{"formula": "Au2GeSb", "sg": "R-3m, rhombohedral", "case": "neutral Ge_Sb, 28-atom cell", "xc": "MS-PBEl", "DOS near EF (about ±0.4 eV) [states/eV per atom]": 0.449}
{"formula": "Ti9In2Pd16", "sg": "Cm, monoclinic", "case": "close pair", "xc": "DFT-r2SCAN", "DOS near EF (about ±0.4 eV) [states/eV per atom]": 0.472, "energy of the pair relative to the two isolated defects [eV]": 0.796}
{"formula": "HfPtPd2Te8", "sg": "P3m1, trigonal", "case": "neutral V_Pd (site 1 of 2), 36-atom cell", "xc": "DFT-PBEsol", "DOS near EF (about ±0.4 eV) [states/eV per atom]": 0.445}
{"formula": "AgZn4", "sg": "C2/m, monoclinic", "case": "neutral V_Ag, 30-atom cell", "xc": "r²SCAN+D4", "DOS near EF (about ±0.4 eV) [states/eV per atom]": 0.266}
{"formula": "MnAl6", "sg": "Cmcm, orthorhombic", "case": "Ge_Mn, 1 in 6", "xc": "DFT-r2SCAN", "DOS near EF (about ±0.4 eV) [states/eV per atom]": 0.351}
{"formula": "Ga4N2PAs", "sg": "Pm, monoclinic", "case": "neutral V_P, 32-atom cell", "xc": "DFT (LDA)", "DOS near EF (about ±0.4 eV) [states/eV per atom]": 0.107}
{"formula": "Zr2Ir3PtSi4", "sg": "C222", "case": "Ti substituting for Zr, 1 in 6", "xc": "r²SCAN+D3(BJ)+SOC", "DOS near EF (about ±0.4 eV) [states/eV per atom]": 0.394}
{"formula": "AlB2-type ZrB2", "case": "Ga_Zr, 1 in 8", "xc": "HISS", "DOS near EF (about ±0.4 eV) [states/eV per atom]": 0.075}
{"formula": "delta′-Ti2N", "sg": "I4_1/amd, tetragonal", "case": "Sb_Ti, 1 in 20", "xc": "mBEEF", "DOS near EF (about ±0.4 eV) [states/eV per atom]": 0.537}
{"formula": "Ru2Rh3Pt2", "sg": "C2/m, monoclinic", "xc": "HSE12s", "DOS near EF (about ±0.4 eV) [states/eV per atom]": 0.856}
{"formula": "Ta3Cu", "sg": "Pm-3n, cubic", "case": "Nb_Ta, 1 in 24", "xc": "DFT-HSE06", "DOS near EF (about ±0.4 eV) [states/eV per atom]": 0.966}
{"formula": "Y8PtSe3S4", "sg": "R-3m, rhombohedral", "xc": "DFT-HSE06", "DOS near EF (about ±0.4 eV) [states/eV per atom]": 0.395}
{"formula": "Zr5Te4", "sg": "I4/m, tetragonal", "case": "Mn_Zr (12-fold site), 1 in 15", "xc": "optPBE-vdW", "DOS near EF (about ±0.4 eV) [states/eV per atom]": 0.688, "spin polarization near the Fermi level [%]": -3.74, "net magnetic moment of the simulation cell (spin only) [μB]": 2.676, "maximum local spin moment [μB]": 3.252}
{"formula": "Ir2W2PO9", "sg": "P1", "case": "close pair", "xc": "DFT-PBEsol", "DOS near EF (about ±0.4 eV) [states/eV per atom]": 0.282}
{"formula": "CaAu6Ge2", "sg": "P4/mmm", "xc": "DFT-HSE06", "DOS near EF (about ±0.4 eV) [states/eV per atom]": 0.253}
{"formula": "Si5C", "sg": "P-3m1, trigonal", "xc": "MS2", "DOS near EF (about ±0.4 eV) [states/eV per atom]": 0.051}
{"formula": "Au3Cu2", "sg": "R-3m, rhombohedral", "case": "Ag_Au (next to 9 Au and 3 Cu), 1 in 21", "xc": "r²SCAN+SOC", "DOS near EF (about ±0.4 eV) [states/eV per atom]": 0.300}
{"formula": "La3NiSn", "sg": "P6_3/mmc, hexagonal", "case": "Pb_Sn, 1 in 6", "xc": "BEEF-vdW", "remark": "doubtful: the cells may differ in a second way, such as a distortion that only some of them made, so their differences needn't come from the stated change", "DOS near EF (about ±0.4 eV) [states/eV per atom]": 1.164}
{"formula": "Sc5Ga2Si", "sg": "Fmmm", "case": "neutral Sc-on-Ga antisite, 32-atom cell", "xc": "DFT-r2SCAN", "DOS near EF (about ±0.4 eV) [states/eV per atom]": 0.982}
{"formula": "NiSn2", "sg": "Fm-3m, cubic", "case": "neutral H_i, 24-atom cell", "xc": "DFT-PBEsol", "DOS near EF (about ±0.4 eV) [states/eV per atom]": 0.379}
{"formula": "HfRuCo2B", "sg": "P2/m, monoclinic", "case": "Al_B, 1 in 6", "xc": "DFT-r2SCAN", "remark": "doubtful: the average over energy may be far from the value at the Fermi level itself, and can even change the other way", "DOS near EF (about ±0.4 eV) [states/eV per atom]": 0.385, "spin polarization near the Fermi level [%]": -38.25}
{"formula": "Sc6C2PSe3", "sg": "P-1, triclinic", "case": "neutral V_Sc (next to 2 C, 1 P and 3 Se), 36-atom cell", "xc": "DFT-r2SCAN", "DOS near EF (about ±0.4 eV) [states/eV per atom]": 0.097}
{"formula": "antiperovskite PdCu3N", "case": "Pb_Pd, 1 in 8", "xc": "rev-vdW-DF2", "DOS near EF (about ±0.4 eV) [states/eV per atom]": 0.200}
{"formula": "Mo3RuIrPt", "sg": "Amm2", "xc": "DFT-PBEsol", "DOS near EF (about ±0.4 eV) [states/eV per atom]": 0.808}
{"formula": "Sc5SbBi4", "sg": "Immm, orthorhombic", "case": "neutral Cu_i, 30-atom cell", "xc": "OFR2", "DOS near EF (about ±0.4 eV) [states/eV per atom]": 0.233}
{"formula": "LuSc3Ni2Ga2", "sg": "I4mm", "xc": "BEEF-vdW", "DOS near EF (about ±0.4 eV) [states/eV per atom]": 0.637}
{"formula": "YGaAl2", "sg": "P4/mmm, tetragonal", "case": "neutral Y_i, 32-atom cell", "xc": "DFT-PBEsol", "DOS near EF (about ±0.4 eV) [states/eV per atom]": 0.421}
{"formula": "Sc4As2SeS", "sg": "P2/m, monoclinic", "xc": "DFT-HSE06", "DOS near EF (about ±0.4 eV) [states/eV per atom]": 0.314}
{"formula": "ZrFe3B2", "sg": "P6/mmm, hexagonal", "xc": "DFT-PBEsol", "remark": "doubtful: it relaxed to a cell whose proportions differ from the given one's by over 8%", "DOS near EF (about ±0.4 eV) [states/eV per atom]": 0.836, "spin polarization near the Fermi level [%]": -37.96, "maximum local spin moment [μB]": 0.902}
{"formula": "TaPt2", "sg": "I4/mmm, tetragonal", "xc": "DFT-HSE06", "DOS near EF (about ±0.4 eV) [states/eV per atom]": 0.296}
{"formula": "TiCuAg3Al", "sg": "Amm2, orthorhombic", "xc": "DFT-r2SCAN", "DOS near EF (about ±0.4 eV) [states/eV per atom]": 0.384, "TiCu4Al–TiAg4Al mixing energy (Cmmm endmembers as reference) [meV/atom]": 42.31}
{"formula": "Zr3Ir4", "sg": "R-3, rhombohedral", "case": "Pt_Ir (14-fold site), 1 in 16", "xc": "DFT-PBEsol", "DOS near EF (about ±0.4 eV) [states/eV per atom]": 0.585}